Task: estimate the CCSD(T) with measured sublimation enthalpies result for the reaction Ru(dmbd)(CO)3(g) + 17/2 O2(g) → Ru(s) + 6 CO2(g) + 3 CO(g) + 5 H2O(g) (dmbd: 2,3-dimethylbutadiene).
Answer: reaction enthalpy ΔH at T = 298 K -35.91 eV

Q: What does r2SCAN+rVV10 give for one Sr atom on free-standing monolayer h-BN with a single N vacancy (where it lands from above, in a periodic sheet of 71 atoms)?
A: The E_HOMO − E_vac (atom side) is -3.23 eV and the bottom empty electronic level, measured from the vacuum level on the side where the atom sits is -2.23 eV.

Task: estimate the a collision-limit estimate on CCSD(T)//PBE0-D3(BJ) result for the gas-phase reaction ZnMeI → ZnMe + I (remark: not checked against measurements).
Answer: log10 of an upper bound on the high-pressure rate constant in s⁻¹ at 200 °C -21.5, log10 of an upper bound on the high-pressure rate constant in s⁻¹ at 300 °C -14.9 and log10 of an upper bound on the high-pressure rate constant in s⁻¹ at 400 °C -10.2

Q: What does PBEsol ΔSCF on r2SCAN+rVV10 geometries give for an N atom (in C6H18HfN3; bonded to 2 C and Hf) of the adsorbed product of the step Hf(NMe2)4 → Hf(NMe2)3* + NMe2* on clean anatase TiO2(101) surface (θ = 0.86 nm⁻²) (remark: not checked against measurements; the product may have lower forms)?
A: The N 1s core-electron binding energy shift (ΔCEBE) relative to N coordinated by 2 C and one Hf in the free TDMAH molecule is 0.33 eV.

Task: estimate the r2SCAN with HSE06 band edges result for interstitial H in β-Ga2O3 (C2/m) (in the growth that favours it most, with chemical potentials relative to the elements of -0.71 eV for H) (remark: a lower state may be missing; not checked against measurements).
Answer: defect formation energy of the +1 charge state for E_F at the valence band edge -2.22 eV, defect formation energy of the -1 charge state for E_F at the valence band edge 6.39 eV and energy of defect formation with the Fermi level at the gap centre -0.12 eV

Q: What does HSE06 give for wurtzite GaN in which Be replaces 8.33% of the cations and O replaces 8.33% of the anions (σ = 0, single SQS configuration, Ga44Be4N44O4) (remark: not checked against measurements)?
A: The a-axis lattice constant is 3.165 Å and the cell parameter c is 5.124 Å.

Q: What does rev-vdW-DF2//r2SCAN+rVV10 give for the reaction In(CH3)3(g) → In(CH3)2* + CH3* (dissociative adsorption) at two atoms of one trimer (bare As and bare As) on clean (2×2)-reconstructed GaAs(111)B surface (lateral cell area of 1.66 nm²) (remark: r2SCAN+rVV10 missed its lab check on barriers; other bonds change too)?
A: The reverse activation barrier E_a(rev) is 0.58 eV.

Q: What does r2SCAN+rVV10//rev-vdW-DF2 give for Ti(C2H4)(CH3)Cl2(ads) → Ti(CH3)Cl2(ads) + C2H4(ads) on Al3Ti(110) with Al termination (remark: this method puts whole depositions too far uphill; may include the slab's own magnetism)?
A: The reaction energy with each species adsorbed separately is 0.43 eV.

Task: estimate the r²SCAN result for an In atom (bonded to 5 O and 1 H; to 6 O without the defect; 2.00 Å from the defect) at an O vacancy holding one H (charge -1; as H on metal; the missing O was bonded to 3 In and 1 Ga; nearest metals In at 1.7 Å, Ga at 2.2 Å, In at 2.2 Å, Ga at 2.5 Å and Ga at 3.5 Å) in amorphous In-Ga-O with In:Ga = 2:1 (remark: such values missed their lab check, which had only other elements; a learned potential made the glass; metals trap two of the electrons, and in HSE06 such forms are almost never as stable as charge +1).
Answer: ¹¹⁵In quadrupolar coupling constant C_Q 259 MHz and electric-field-gradient (EFG) asymmetry η 0.22

Task: estimate the rev-vdW-DF2 with HSE06 band edges result for a carbon dopant on a nitrogen site in alpha-silicon nitride (site 2a, first shell 3 × Si at 1.73 Å on average, μ_i = μ_i(elemental)) (remark: not checked against measurements).
Answer: energy of defect formation with the Fermi level at the gap centre 2.90 eV and energetically most favorable charge state, Fermi level halfway between VBM and CBM -1 e

Q: What does ωB97X-D3(BJ) give for gaseous BH2(vinyl) (name: vinylborane)?
A: The zero-point vibrational energy is 1.718 eV, the lowest harmonic vibrational frequency is 206 1/cm and the highest harmonic vibrational frequency is 3229 1/cm.

Task: estimate the r2SCAN+rVV10 result for the reaction O-H* + HfCp(NMe2)3 → O-Hf(NMe2)3* + CpH (first ligand exchange) on hydroxylated monoclinic HfO2(-111), with 2.3 terminal OH and 2.3 bridging OH per nm² (1.31 nm² cell).
Answer: zero-point energy correction to the activation energy from the adsorbed state -0.10 eV, ZPE correction to the apparent activation barrier, measured from the separated reactants -0.14 eV, ZPE contribution to the adsorption energy of the precursor state before reaction -0.04 eV and zero-point correction to ΔE_rxn, from the separated reactants to the separated products -0.05 eV

Q: What does harmonic transition-state theory on r2SCAN+rVV10//rev-vdW-DF2 give for Ti(CH3)Cl3* + AlI3* -> Ti(CH3)Cl2* + AlClI3* on γ-TiAl(110) with Al termination (remark: the same calculation in rev-vdW-DF2 missed its lab check on barriers; a bond is so stretched that an adsorbate may be little more than its pieces; the energy of spin polarization is rev-vdW-DF2's; the program warned about an electronic state; the path may rise further; only an estimate, as no saddle converged; the slab's lower magnetic state isn't used; a reactant or product has no intact minimum; further bonds break past the saddle)?
A: The log10 of the backward rate constant in site⁻¹ s⁻¹ at 300 °C and unit coverages is 4.0.

Q: What does ωB97M-V/C-PCM//B3LYP-D4 give for the aqueous cleavage of the Ge-O bond of Ge(OH)3-OGeH3 (a cluster model of GeO2) by HF2⁻ (3 further explicit waters, etchant at 1 mol/L, associative path) (remark: this method missed its lab check)?
A: The Gibbs free energy of activation ΔG‡ at 25 °C for the greatest climb from the reactants or any previously reached minimum is 34.6 kJ mol⁻¹ and the log10 of the pseudo-first-order Eyring rate constant per bond in s⁻¹ at 25 °C and 1 mol/L etchant is 6.7.

Task: estimate the ωB97M-V//ωB97X-D3(BJ) result for gaseous TaCl4(OH) (name: tetrachloro(hydroxo)tantalum) (remark: not checked against measurements).
Answer: vertical IP 11.28 eV, adiabatic IE 10.02 eV, vertical EA 2.15 eV, EA_ad 2.45 eV and anion VDE 2.80 eV

Q: What does scalar-relativistic Hartree-Fock give for an isolated pair of neutral Cd and Lu atoms (lowest electronic state found, head-on collision, by centre-of-mass energy) (remark: not checked against measurements)?
A: The internuclear separation at closest approach for E = 1000 eV is 0.724 Å and the internuclear separation at closest approach for E = 3000 eV is 0.533 Å.

Task: estimate the r²SCAN result for an O vacancy holding one H (charge 0; as H on metal; the missing O was bonded to 1 In and 2 Ga; nearest metals Ga at 1.7 Å, In at 2.3 Å, Ga at 2.5 Å, Ga at 3.5 Å and Zn at 3.6 Å) in amorphous InGaZnO4 of low density (5.53 g/cm³) (remark: not checked against measurements; a learned potential made the glass; it may ionize in a larger cell; this form is never the stable one in HSE06).
Answer: RMS field spread σ_B of the whole In, Ga and H EPR hyperfine pattern about its center of gravity 351.5 mT, RMS field spread σ_B of the whole In, Ga and H EPR hyperfine pattern about its center of gravity (largest single-nucleus contribution excluded) 20.1 mT and spin delocalization (participation ratio, fraction of the ~170-atom cell) 0.049

Task: estimate the r2SCAN-D4//rev-vdW-DF2 result for solid Zr(acac)3(OiPr) (molecular crystal, space group Pna21, 4 formula units per primitive cell) (remark: the same calculation in rev-vdW-DF2 missed its lab check on differences between like compounds).
Answer: magnitude of the static lattice energy (vibrations neglected) 137.9 kJ mol⁻¹, approximate solid-to-gas enthalpy change at 298 K (static energy change − 2RT) 133.0 kJ mol⁻¹ and dispersion component (D4) of the static energy of sublimation 88.3 kJ mol⁻¹

Q: What does LAK on r2SCAN geometries give for an O atom (bonded to 1 In and 3 Zn at 1.94 to 2.21 Å) in amorphous phase of In-Ga-Zn-O with 1:1:4 cation stoichiometry (defect-free, melt-quenched sample 3) (remark: such values missed their lab check; a learned potential made the glass; the sign means little, as η is near 1)?
A: The nuclear quadrupole coupling constant C_Q of ¹⁷O is -2.49 MHz.

Q: What does detailed balance with unit sticking on r2SCAN+rVV10//rev-vdW-DF2 give for cyclo[CH2CH2CH2CH2CHCH]/Mo5Si3(110) adsorption system (Si-terminated surface) (remark: the same calculation in rev-vdW-DF2 missed its lab check on binding energies)?
A: The base-10 logarithm of the desorption rate constant in s⁻¹ at 200 °C is 1.5, the base-10 logarithm of the desorption rate constant in s⁻¹ at 300 °C is 4.3 and the base-10 logarithm of the desorption rate constant in s⁻¹ at 400 °C is 6.3.

Q: What does r2SCAN+rVV10 give for one H2O molecule in organosilicate glass (SiCOH) with one methyl group to three Si (modelled as Si30C10O55H30) (at one cell's bottleneck, centred 1.86 Å from the nearest atom of the undisturbed glass, closest contact H to O 1.91 Å) (remark: the glass is a bond-switching model)?
A: The diffusion jump length λ is 3.0 Å, the net displacement of the most displaced host atom in the barrier-crossing event is 0.5 Å, the ΔE‡ for that one hop from the shallower to the deeper site (coarser settings) is 0.19 eV and the single-jump E_a from the more stable side (coarser settings) is 0.20 eV.

Q: What does HSE06 give for interstitial H near the interface of SiO2 on Si0.75Ge0.25(110) strained to Si (0.6 Å into the Si0.75Ge0.25 from interface 2, bonded to 1 O at charge +1, bonded to 1 Si at charge -1, Fermi level at the VBM of Si0.75Ge0.25, against H2 molecules) (remark: one site in one model; not checked against measurements)?
A: The formation energy (q = 0) is 1.52 eV and the formation energy (q = -1) is 1.81 eV.

Q: What does ωB97M-V//ωB97X-D3(BJ) give for gaseous AlCl3(OH2) (name: aquatrichloroaluminium)?
A: The Cl 3p character of the orbital vacated on vertical ionization is 100 % and the root-mean-square (RMS) radius of the orbital from which the electron is removed in vertical ionization is 2.3 Å.

Task: estimate the LAK + Landauer transport result for Al solute at the Σ9 (114)[1-10] STGB in fcc Cu (replacing Cu, 0.92 solute atoms per nm²) (remark: the same calculation in r2SCAN missed its lab check on pure metals' clean boundaries; a lower structure may exist; may not be converged).
Answer: solute-induced increase in specific grain boundary resistance 0.015 fΩ m², RA 0.137 fΩ m², mean electron reflection probability 13.4 % and Landauer conductance per unit area 0.9780 ×10¹⁵ S/m²